Simulation summary

Q: What does r2SCAN meta-GGA give for an O atom (bonded to 3 Ga; to 3 Ga and 1 Zn without the defect; 3.66 Å from the defect) at an O vacancy (charge +2; the missing O was bonded to 3 Ga; nearest metals Ga at 1.7 Å, Ga at 1.9 Å, Zn at 3.1 Å, Zn at 3.3 Å and Ga at 3.4 Å) in amorphous In-Ga-Zn oxide (In:Ga:Zn = 1:3:2) (remark: not checked against measurements; a learned potential made the glass; includes a lasting rearrangement of the glass; without the cell's charged background, about 0.2 eV higher per unit of positive charge; with the core hole its sign may differ)?
A: The O 1s binding energy shift in the initial-state approximation, relative to the O mean in the pristine film is 1.08 eV and the ΔEB(O 1s, initial state) with respect to the same site in the defect-free cell is 0.24 eV.

Task: estimate the r2SCAN meta-GGA result for an O atom (bonded to 4 Zn; 2.69 Å from the defect) at interstitial H (charge -1; as H on metal; nearest metals Zn at 1.7 Å, Zn at 1.7 Å, Zn at 2.6 Å, In at 3.0 Å and Zn at 3.1 Å) in amorphous In-Zn oxide (In:Zn = 1:3) (remark: not checked against measurements; a learned potential made the glass; usually not the lowest form at this charge; includes a lasting rearrangement of the glass; without the cell's charged background, about 0.2 eV higher per unit of positive charge; with the core hole its sign may differ).
Answer: O 1s binding energy shift in the initial-state approximation, relative to the O mean in the pristine film 0.39 eV and ΔEB(O 1s, initial state) with respect to the same site in the defect-free cell -0.04 eV

Q: What does r2SCAN meta-GGA give for an O atom (bonded to 2 In and 2 Zn; 3.97 Å from the defect) at interstitial H (charge -1; as H on metal; nearest metals Zn at 1.7 Å, In at 2.0 Å, Ga at 2.5 Å, Zn at 3.0 Å and In at 3.1 Å) in amorphous In-Ga-Zn oxide (In:Ga:Zn = 4:2:3) (remark: not checked against measurements; a learned potential made the glass; usually not the lowest form at this charge; includes a lasting rearrangement of the glass; without the cell's charged background, about 0.2 eV higher per unit of positive charge; with the core hole its sign may differ)?
A: The O 1s binding energy shift in the initial-state approximation, relative to the O mean in the pristine film is 0.08 eV and the ΔEB(O 1s, initial state) with respect to the same site in the defect-free cell is -0.10 eV.

Q: What does r2SCAN meta-GGA give for an O atom (bonded to 2 In, 1 Ga and 2 Zn; to 1 In, 1 Ga and 2 Zn without the defect; 2.51 Å from the defect) at an O vacancy holding one H (charge -1; as H on metal; the missing O was bonded to 3 In and 1 Ga; nearest metals Ga at 2.0 Å, In at 2.2 Å, In at 2.3 Å, In at 2.7 Å and In at 3.0 Å) in InGaZnO4 in a low-density amorphous state at 5.53 g/cm³ (remark: not checked against measurements; a learned potential made the glass; metals trap two of the electrons, and in HSE06 such forms are almost never as stable as charge +1; without the cell's charged background, about 0.2 eV higher per unit of positive charge; with the core hole its sign may differ)?
A: The O 1s binding energy shift in the initial-state approximation, relative to the O mean in the pristine film is -0.35 eV and the ΔEB(O 1s, initial state) with respect to the same site in the defect-free cell is -0.13 eV.

Q: What does r2SCAN meta-GGA give for an O atom (bonded to 1 Ga and 3 Zn; 3.55 Å from the defect) at interstitial H (charge -1; as H on metal; nearest metals Ga at 1.6 Å, Ga at 2.3 Å, Zn at 2.6 Å, Zn at 3.1 Å and Zn at 3.3 Å) in amorphous phase of In-Ga-Zn-O with 1:3:6 cation stoichiometry (remark: not checked against measurements; a learned potential made the glass; usually not the lowest form at this charge; without the cell's charged background, about 0.2 eV higher per unit of positive charge; with the core hole its sign may differ)?
A: The O 1s binding energy shift in the initial-state approximation, relative to the O mean in the pristine film is 0.02 eV and the ΔEB(O 1s, initial state) with respect to the same site in the defect-free cell is -0.09 eV.

Task: estimate the r2SCAN meta-GGA result for an O atom (bonded to 1 In and 3 Zn; 3.87 Å from the defect) at interstitial H (charge -1; as a hydroxyl; nearest metals Zn at 2.6 Å, Zn at 2.6 Å, Ga at 2.6 Å, Ga at 2.6 Å and In at 2.9 Å) in amorphous phase of In-Ga-Zn-O with 1:1:2 cation stoichiometry (remark: not checked against measurements; a learned potential made the glass; metals trap two of the electrons, and in HSE06 such forms are almost never as stable as charge +1; includes a lasting rearrangement of the glass; without the cell's charged background, about 0.2 eV higher per unit of positive charge; with the core hole its sign may differ).
Answer: O 1s binding energy shift in the initial-state approximation, relative to the O mean in the pristine film -0.44 eV and ΔEB(O 1s, initial state) with respect to the same site in the defect-free cell -0.08 eV

Q: What does r2SCAN meta-GGA give for an O atom (bonded to 3 In and 1 Zn; 2.79 Å from the defect) at an O vacancy holding two H (charge 0; as two H on metals; the missing O was bonded to 1 In and 2 Zn; nearest metals Zn at 2.2 Å, In at 2.2 Å, Zn at 2.4 Å, In at 2.9 Å and Zn at 3.2 Å) in amorphous phase of In-Ga-Zn-O with 2:1:3 cation stoichiometry (remark: not checked against measurements; a learned potential made the glass; with the core hole its sign may differ)?
A: The O 1s binding energy shift in the initial-state approximation, relative to the O mean in the pristine film is 0.21 eV and the ΔEB(O 1s, initial state) with respect to the same site in the defect-free cell is -0.02 eV.

Q: What does r2SCAN meta-GGA give for an O atom (bonded to 3 In and 1 Ga; 3.68 Å from the defect) at an O vacancy (charge +2; the missing O was bonded to 3 In; nearest metals In at 2.6 Å, In at 2.6 Å, In at 2.7 Å, In at 3.1 Å and In at 3.5 Å) in amorphous phase of In-Ga-Zn-O with 3:1:1 cation stoichiometry (remark: not checked against measurements; a learned potential made the glass; without the cell's charged background, about 0.2 eV higher per unit of positive charge; with the core hole its sign may differ)?
A: The O 1s binding energy shift in the initial-state approximation, relative to the O mean in the pristine film is 0.16 eV and the ΔEB(O 1s, initial state) with respect to the same site in the defect-free cell is 0.01 eV.

Task: estimate the r2SCAN meta-GGA result for an O atom (bonded to 1 Ga and 2 Zn; 3.38 Å from the defect) at an O vacancy holding one H (charge -1; as H on metal; the missing O was bonded to 1 In and 2 Ga; nearest metals Ga at 1.9 Å, In at 2.0 Å, Ga at 2.7 Å, Zn at 3.1 Å and Zn at 3.3 Å) in amorphous In-Ga-Zn oxide (In:Ga:Zn = 2:1:1) (remark: not checked against measurements; a learned potential made the glass; it may ionize in a larger cell; metals trap two of the electrons, and in HSE06 such forms are almost never as stable as charge +1; without the cell's charged background, about 0.2 eV higher per unit of positive charge; with the core hole its sign may differ).
Answer: O 1s binding energy shift in the initial-state approximation, relative to the O mean in the pristine film -0.45 eV and ΔEB(O 1s, initial state) with respect to the same site in the defect-free cell 0.08 eV

Task: estimate the r2SCAN meta-GGA result for an O atom (bonded to 3 In and 1 Ga; to 2 In and 1 Ga without the defect; 2.97 Å from the defect) at an O vacancy holding two H (charge +2; as one H on metal and a hydroxyl; the missing O was bonded to 1 In, 1 Ga and 1 Zn; nearest metals Zn at 1.7 Å, Ga at 2.0 Å, In at 2.8 Å, Zn at 3.3 Å and Zn at 3.3 Å) in amorphous phase of In-Ga-Zn-O with 5:1:6 cation stoichiometry (remark: not checked against measurements; a learned potential made the glass; without the cell's charged background, about 0.2 eV higher per unit of positive charge; with the core hole its sign may differ).
Answer: O 1s binding energy shift in the initial-state approximation, relative to the O mean in the pristine film 0.06 eV and ΔEB(O 1s, initial state) with respect to the same site in the defect-free cell 0.18 eV

Task: estimate the r2SCAN meta-GGA result for an O atom (bonded to 3 In; 3.69 Å from the defect) at interstitial H (charge -1; as a hydroxyl; nearest metals Zn at 2.5 Å, In at 2.6 Å, Ga at 2.6 Å, Zn at 2.6 Å and Zn at 2.7 Å) in amorphous phase of In-Ga-Zn-O with 2:1:2 cation stoichiometry (remark: not checked against measurements; a learned potential made the glass; it may ionize in a larger cell; metals trap two of the electrons, and in HSE06 such forms are almost never as stable as charge +1; without the cell's charged background, about 0.2 eV higher per unit of positive charge; with the core hole its sign may differ).
Answer: O 1s binding energy shift in the initial-state approximation, relative to the O mean in the pristine film -0.25 eV and ΔEB(O 1s, initial state) with respect to the same site in the defect-free cell -0.18 eV

Q: What does r2SCAN meta-GGA give for an O atom (bonded to 4 In; 3.28 Å from the defect) at an O vacancy (charge +2; the missing O was bonded to 3 In and 1 Zn; nearest metals In at 2.1 Å, Zn at 2.5 Å, In at 2.6 Å, In at 2.6 Å and In at 3.5 Å) in amorphous InZnO_x (In/Zn = 1/1) (remark: not checked against measurements; a learned potential made the glass; includes a lasting rearrangement of the glass; without the cell's charged background, about 0.2 eV higher per unit of positive charge; with the core hole its sign may differ)?
A: The O 1s binding energy shift in the initial-state approximation, relative to the O mean in the pristine film is 0.08 eV and the ΔEB(O 1s, initial state) with respect to the same site in the defect-free cell is -0.24 eV.

Q: What does r2SCAN meta-GGA give for an O atom (bonded to 3 In and 1 Zn; 3.90 Å from the defect) at an O vacancy holding one H (charge +1; as H on metal; the missing O was bonded to 3 In and 1 Ga; nearest metals In at 2.2 Å, In at 2.2 Å, In at 2.3 Å, Ga at 2.4 Å and In at 3.1 Å) in amorphous phase of In-Ga-Zn-O with 4:1:1 cation stoichiometry (remark: not checked against measurements; a learned potential made the glass; without the cell's charged background, about 0.2 eV higher per unit of positive charge; with the core hole its sign may differ)?
A: The O 1s binding energy shift in the initial-state approximation, relative to the O mean in the pristine film is 0.03 eV and the ΔEB(O 1s, initial state) with respect to the same site in the defect-free cell is 0.09 eV.

Task: estimate the r2SCAN meta-GGA result for an O atom (bonded to 2 Ga and 1 Zn; to 1 Ga and 2 Zn without the defect; 2.75 Å from the defect) at interstitial H (charge -1; as H on metal; nearest metals Zn at 1.6 Å, Zn at 1.7 Å, Zn at 2.4 Å, Zn at 2.8 Å and Ga at 3.5 Å) in amorphous Ga-Zn oxide (Ga:Zn = 2:1) (remark: not checked against measurements; a learned potential made the glass; usually not the lowest form at this charge; includes a lasting rearrangement of the glass; without the cell's charged background, about 0.2 eV higher per unit of positive charge; with the core hole its sign may differ).
Answer: O 1s binding energy shift in the initial-state approximation, relative to the O mean in the pristine film -0.45 eV and ΔEB(O 1s, initial state) with respect to the same site in the defect-free cell 0.06 eV

Task: estimate the r2SCAN meta-GGA result for an O atom (bonded to 2 In and 2 Zn; to 1 In and 2 Zn without the defect; 3.00 Å from the defect) at interstitial H (charge -1; as H on metal; nearest metals Ga at 1.6 Å, Zn at 2.1 Å, In at 3.1 Å, Zn at 3.2 Å and In at 3.3 Å) in amorphous phase of In-Ga-Zn-O with 3:1:2 cation stoichiometry (remark: not checked against measurements; a learned potential made the glass; usually not the lowest form at this charge; includes a lasting rearrangement of the glass; without the cell's charged background, about 0.2 eV higher per unit of positive charge; with the core hole its sign may differ).
Answer: O 1s binding energy shift in the initial-state approximation, relative to the O mean in the pristine film -0.47 eV and ΔEB(O 1s, initial state) with respect to the same site in the defect-free cell 0.22 eV

Q: What does r2SCAN meta-GGA give for an O atom (bonded to 2 Ga and 1 Zn; 3.63 Å from the defect) at an O vacancy holding two H (charge +2; as one H on metal and a hydroxyl; the missing O was bonded to 1 In and 2 Ga; nearest metals Ga at 1.6 Å, Ga at 2.0 Å, In at 2.6 Å, Ga at 3.2 Å and Ga at 3.3 Å) in amorphous phase of In-Ga-Zn-O with 1:4:1 cation stoichiometry (remark: not checked against measurements; a learned potential made the glass; without the cell's charged background, about 0.2 eV higher per unit of positive charge; with the core hole its sign may differ)?
A: The O 1s binding energy shift in the initial-state approximation, relative to the O mean in the pristine film is 0.10 eV and the ΔEB(O 1s, initial state) with respect to the same site in the defect-free cell is 0.23 eV.

Q: What does r2SCAN meta-GGA give for an O atom (bonded to 3 In; 2.40 Å from the defect) at interstitial H (charge -1; as a hydroxyl; nearest metals In at 2.6 Å, Ga at 2.6 Å, In at 2.8 Å, In at 2.8 Å and In at 3.1 Å) in amorphous InGaO_x (In/Ga = 3/1) (remark: not checked against measurements; a learned potential made the glass; it may ionize in a larger cell; metals trap two of the electrons, and in HSE06 such forms are almost never as stable as charge +1; includes a lasting rearrangement of the glass; without the cell's charged background, about 0.2 eV higher per unit of positive charge; with the core hole its sign may differ)?
A: The O 1s binding energy shift in the initial-state approximation, relative to the O mean in the pristine film is -0.51 eV and the ΔEB(O 1s, initial state) with respect to the same site in the defect-free cell is 0.13 eV.

Q: What does r2SCAN meta-GGA give for an O atom (bonded to 4 In; 2.83 Å from the defect) (the lower in shift of 2 such) at an O vacancy holding one H (charge +1; as H on metal; the missing O was bonded to 4 In; nearest metals In at 1.9 Å, In at 2.2 Å, In at 2.3 Å, In at 2.5 Å and In at 3.7 Å) in am-In2O3 (remark: not checked against measurements; a learned potential made the glass; without the cell's charged background, about 0.2 eV higher per unit of positive charge; with the core hole its sign may differ)?
A: The O 1s binding energy shift in the initial-state approximation, relative to the O mean in the pristine film is 0.12 eV and the ΔEB(O 1s, initial state) with respect to the same site in the defect-free cell is 0.19 eV.

Q: What does r2SCAN meta-GGA give for an O atom (neighbours In at 2.11 Å (which has 5 O), In at 2.15 Å (6 O), In at 2.31 Å (6 O)) in amorphous In-Ga-Zn oxide (In:Ga:Zn = 5:1:3) (defect-free, quenched sample 1) (remark: not checked against measurements; a learned potential made the glass)?
A: The O 1s binding energy shift in the initial-state approximation, relative to the O mean in the pristine film is -0.41 eV.

Task: estimate the r2SCAN meta-GGA result for an O atom (bonded to 3 In; 3.36 Å from the defect) at interstitial H (charge +1; as a hydroxyl; nearest metals In at 2.5 Å, In at 2.7 Å, In at 2.7 Å, In at 2.7 Å and Zn at 2.7 Å) in amorphous phase of In-Ga-Zn-O with 2:2:1 cation stoichiometry (remark: not checked against measurements; a learned potential made the glass; includes a lasting rearrangement of the glass; without the cell's charged background, about 0.2 eV higher per unit of positive charge; with the core hole its sign may differ).
Answer: O 1s binding energy shift in the initial-state approximation, relative to the O mean in the pristine film -0.52 eV and ΔEB(O 1s, initial state) with respect to the same site in the defect-free cell 0.12 eV

Task: estimate the r2SCAN meta-GGA result for an O atom (bonded to 2 In and 2 Ga; 3.83 Å from the defect) at interstitial H (charge +1; as a hydroxyl; nearest metals Ga at 2.3 Å, Ga at 2.4 Å, Ga at 2.5 Å, In at 3.1 Å and In at 3.2 Å) in amorphous InGaO_x (In/Ga = 1/5) (remark: not checked against measurements; a learned potential made the glass; without the cell's charged background, about 0.2 eV higher per unit of positive charge; with the core hole its sign may differ).
Answer: O 1s binding energy shift in the initial-state approximation, relative to the O mean in the pristine film 0.15 eV and ΔEB(O 1s, initial state) with respect to the same site in the defect-free cell 0.17 eV

Q: What does r2SCAN meta-GGA give for an O atom (bonded to 4 In; 2.73 Å from the defect) at an O vacancy (charge 0; the missing O was bonded to 3 In; nearest metals In at 1.4 Å, In at 2.1 Å, In at 2.4 Å, In at 3.3 Å and In at 3.3 Å) in amorphous InZnO_x (In/Zn = 2/1) (remark: not checked against measurements; a learned potential made the glass; with the core hole its sign may differ)?
A: The O 1s binding energy shift in the initial-state approximation, relative to the O mean in the pristine film is -0.17 eV and the ΔEB(O 1s, initial state) with respect to the same site in the defect-free cell is 0.11 eV.

Task: estimate the r2SCAN meta-GGA result for an O atom (bonded to 4 Zn; 2.84 Å from the defect) at interstitial H (charge +1; as a hydroxyl; nearest metals Zn at 2.3 Å, Zn at 2.4 Å, Zn at 2.5 Å, Zn at 2.7 Å and Zn at 3.0 Å) in amorphous GaZnO_x (Ga/Zn = 1/5) (remark: not checked against measurements; a learned potential made the glass; without the cell's charged background, about 0.2 eV higher per unit of positive charge; with the core hole its sign may differ).
Answer: O 1s binding energy shift in the initial-state approximation, relative to the O mean in the pristine film 0.39 eV and ΔEB(O 1s, initial state) with respect to the same site in the defect-free cell 0.04 eV

Q: What does r2SCAN meta-GGA give for an O atom (bonded to 3 In and 1 Zn; 3.59 Å from the defect) at interstitial H (charge +1; as a hydroxyl; nearest metals In at 2.5 Å, In at 2.6 Å, Zn at 2.8 Å, In at 3.1 Å and Ga at 3.3 Å) in amorphous phase of In-Ga-Zn-O with 10:1:1 cation stoichiometry (remark: not checked against measurements; a learned potential made the glass; without the cell's charged background, about 0.2 eV higher per unit of positive charge; with the core hole its sign may differ)?
A: The O 1s binding energy shift in the initial-state approximation, relative to the O mean in the pristine film is 0.34 eV and the ΔEB(O 1s, initial state) with respect to the same site in the defect-free cell is 0.03 eV.